DFT results

* ZnInGaO₄ [#160], Zn-site vanadium, ordered model, charge +3, no free-carrier scattering, 1e20 defects/cm³, 300 K, relaxation-time approximation: r²SCAN + T-matrix and Boltzmann transport (remark: this method missed its lab check on dopants that give free carriers; the defect's scattering is probably a little low; the real, disordered material conducts heat much less well) phonon MFP at 50% thermal conductivity accumulation 250 nm